Simulation summary

Calculations on NiPt2B2 (P63/mmc) with r2SCAN yield a density of 13.89 g/cm³, an energy above competing phases of 22 meV/atom, a cohesive energy of 5.93 eV/atom and a states at Fermi level of 0.24 per eV per atom.